{"compound": "amorphous 3:1:2 indium-gallium-zinc oxide", "system": "O atom (neighbours Zn at 1.94 Å (which has 4 O), In at 2.08 Å (6 O), In at 2.21 Å (6 O), In at 2.28 Å (6 O); 2.69 Å from the defect) at interstitial H (charge -1; as H on metal; nearest metals In at 1.8 Å, Zn at 2.0 Å, Ga at 2.7 Å, In at 2.8 Å and Zn at 2.9 Å)", "method": "DFT (r2SCAN)", "remark": "such values missed their lab check; a learned potential made the glass; usually not the lowest form at this charge; includes a lasting rearrangement of the glass; the sign means little, as η is near 1", "¹⁷O quadrupole coupling constant (C_Q) [MHz]": -2.64, "asymmetry ηQ of the quadrupole coupling tensor": 0.93}
{"compound": "amorphous In-Ga oxide (In:Ga = 2:1)", "system": "O atom (bonded to 1 In and 2 Ga at 1.88 to 2.14 Å), defect-free, quenched sample 4", "method": "r2SCAN with semicore states", "remark": "such values missed their lab check; a learned potential made the glass", "¹⁷O quadrupole coupling constant (C_Q) [MHz]": 3.72}
{"compound": "amorphous In-Zn oxide (In:Zn = 1:5)", "system": "O atom (bonded to 1 In and 3 Zn; 2.84 Å from the defect) at interstitial H (charge -1; as a hydroxyl; nearest metals Zn at 2.5 Å, Zn at 2.6 Å, Zn at 2.6 Å, Zn at 2.7 Å and In at 2.7 Å)", "method": "LAK on r2SCAN geometries", "remark": "such values missed their lab check; a learned potential made the glass; it may ionize in a larger cell; metals trap two of the electrons, and in HSE06 such forms are almost never as stable as charge +1; includes a lasting rearrangement of the glass", "¹⁷O quadrupole coupling constant (C_Q) [MHz]": 2.42}
{"compound": "amorphous indium zinc oxide with an atomic In:Zn ratio of 5:1", "system": "O atom (bonded to 4 In; to 3 In without the defect; 2.74 Å from the defect) at interstitial H (charge -1; as H on metal; nearest metals In at 1.9 Å, In at 2.0 Å, In at 2.9 Å, In at 3.1 Å and In at 3.3 Å)", "method": "LAK on r2SCAN geometries", "remark": "such values missed their lab check; a learned potential made the glass; usually not the lowest form at this charge; includes a lasting rearrangement of the glass", "¹⁷O quadrupole coupling constant (C_Q) [MHz]": -2.44}
{"compound": "glassy Ga2O3", "system": "O atom (bonded to 3 Ga; 3.57 Å from the defect) at interstitial H (charge +1; as a hydroxyl; nearest metals Ga at 2.3 Å, Ga at 2.4 Å, Ga at 2.7 Å, Ga at 2.7 Å and Ga at 3.0 Å)", "method": "LAK on r2SCAN geometries", "remark": "such values missed their lab check; a learned potential made the glass", "¹⁷O quadrupole coupling constant (C_Q) [MHz]": 4.82}
{"compound": "amorphous indium zinc oxide with an atomic In:Zn ratio of 1:1", "system": "O atom (bonded to 2 In and 2 Zn at 2.04 to 2.22 Å), melt-quench model no. 5, without defects", "method": "LAK on r2SCAN geometries", "remark": "such values missed their lab check; a learned potential made the glass", "¹⁷O quadrupole coupling constant (C_Q) [MHz]": 1.69}
{"compound": "amorphous gallium zinc oxide with an atomic Ga:Zn ratio of 1:1", "system": "O atom (bonded to 1 Ga and 2 Zn; 3.78 Å from the defect) at an O vacancy (charge 0; the missing O was bonded to 2 Ga and 1 Zn; nearest metals Zn at 1.5 Å, Ga at 1.6 Å, Ga at 2.5 Å, Zn at 3.0 Å and Ga at 3.3 Å)", "method": "LAK on r2SCAN geometries", "remark": "such values missed their lab check; a learned potential made the glass", "¹⁷O quadrupole coupling constant (C_Q) [MHz]": 4.53}
{"compound": "amorphous 2:1:3 indium-gallium-zinc oxide", "system": "O atom (bonded to 4 In; 3.07 Å from the defect) at interstitial H (charge -1; as a hydroxyl; nearest metals Zn at 2.5 Å, Zn at 2.6 Å, Zn at 2.6 Å, Ga at 2.7 Å and In at 2.7 Å)", "method": "LAK on r2SCAN geometries", "remark": "such values missed their lab check; a learned potential made the glass; it may ionize in a larger cell; metals trap two of the electrons, and in HSE06 such forms are almost never as stable as charge +1", "¹⁷O quadrupole coupling constant (C_Q) [MHz]": 2.35}
{"compound": "amorphous 3:2:1 indium-gallium-zinc oxide", "system": "O atom (bonded to 2 In, 1 Ga and 2 Zn at 1.97 to 2.62 Å), melt-quench model no. 6, without defects", "method": "r2SCAN with semicore states", "remark": "such values missed their lab check; a learned potential made the glass", "¹⁷O quadrupole coupling constant (C_Q) [MHz]": 2.73}
{"compound": "amorphous indium gallium oxide with an atomic In:Ga ratio of 1:5", "system": "O atom (bonded to 1 In and 2 Ga; 3.67 Å from the defect) at an O vacancy holding one H (charge +1; as H on metal; the missing O was bonded to 3 Ga; nearest metals Ga at 2.0 Å, Ga at 2.1 Å, Ga at 2.2 Å, In at 3.5 Å and In at 3.7 Å)", "method": "LAK on r2SCAN geometries", "remark": "such values missed their lab check; a learned potential made the glass", "¹⁷O quadrupole coupling constant (C_Q) [MHz]": 4.99}
{"compound": "amorphous In-Ga oxide (In:Ga = 1:1)", "system": "O atom (bonded to 2 In and 1 Ga; to 3 In and 1 Ga without the defect; 2.89 Å from the defect) at an O vacancy holding one H (charge -1; as H on metal; the missing O was bonded to 1 In and 2 Ga; nearest metals Ga at 1.7 Å, In at 2.0 Å, Ga at 3.0 Å, Ga at 3.5 Å and Ga at 3.5 Å)", "method": "LAK on r2SCAN geometries", "remark": "such values missed their lab check; a learned potential made the glass; it may ionize in a larger cell; metals trap two of the electrons, and in HSE06 such forms are almost never as stable as charge +1; includes a lasting rearrangement of the glass", "¹⁷O quadrupole coupling constant (C_Q) [MHz]": 4.17}
{"compound": "amorphous indium zinc oxide with an atomic In:Zn ratio of 2:1", "system": "O atom (bonded to 2 In and 2 Zn; 3.17 Å from the defect) at interstitial H (charge -1; as a hydroxyl; nearest metals Zn at 2.4 Å, Zn at 2.5 Å, In at 2.7 Å, In at 2.8 Å and In at 3.0 Å)", "method": "HSE06 on r2SCAN geometries", "remark": "such values missed their lab check; a learned potential made the glass; metals trap two of the electrons, and in HSE06 such forms are almost never as stable as charge +1; includes a lasting rearrangement of the glass", "¹⁷O quadrupole coupling constant (C_Q) [MHz]": 2.35}
{"compound": "amorphous 10:1:1 indium-gallium-zinc oxide", "system": "O atom (bonded to 4 In; 3.64 Å from the defect) at an O vacancy holding two H (charge +2; as one H on metal and a hydroxyl; the missing O was bonded to 2 In and 1 Ga; nearest metals Ga at 1.8 Å, In at 2.0 Å, In at 2.3 Å, In at 3.2 Å and In at 3.5 Å)", "method": "LAK on r2SCAN geometries", "remark": "such values missed their lab check; a learned potential made the glass", "¹⁷O quadrupole coupling constant (C_Q) [MHz]": 1.56}
{"compound": "amorphous In-Ga-Zn oxide (In:Ga:Zn = 1:4:1)", "system": "O atom (bonded to 2 Ga and 1 Zn; 3.06 Å from the defect) at an O vacancy (charge +2; the missing O was bonded to 3 Ga; nearest metals Ga at 2.3 Å, Ga at 2.3 Å, Ga at 2.9 Å, Zn at 3.0 Å and Ga at 3.0 Å)", "method": "DFT (r2SCAN)", "remark": "such values missed their lab check; a learned potential made the glass; includes a lasting rearrangement of the glass; the sign means little, as η is near 1", "¹⁷O quadrupole coupling constant (C_Q) [MHz]": -4.77, "asymmetry ηQ of the quadrupole coupling tensor": 0.94}
{"compound": "amorphous 4:1:1 indium-gallium-zinc oxide", "system": "O atom (bonded to 3 In and 1 Zn at 2.07 to 2.48 Å), melt-quench model no. 6, without defects", "method": "r2SCAN with semicore states", "remark": "such values missed their lab check; a learned potential made the glass", "¹⁷O quadrupole coupling constant (C_Q) [MHz]": -3.36}
{"compound": "amorphous 1:2:1 indium-gallium-zinc oxide", "system": "O atom (bonded to 2 Ga and 2 Zn; 3.03 Å from the defect) at an O vacancy holding one H (charge +1; as H on metal; the missing O was bonded to 2 Ga and 1 Zn; nearest metals Ga at 1.6 Å, Zn at 2.6 Å, Ga at 2.7 Å, Ga at 2.9 Å and Ga at 3.1 Å)", "method": "HSE06 on r2SCAN geometries", "remark": "such values missed their lab check; a learned potential made the glass", "¹⁷O quadrupole coupling constant (C_Q) [MHz]": 3.96}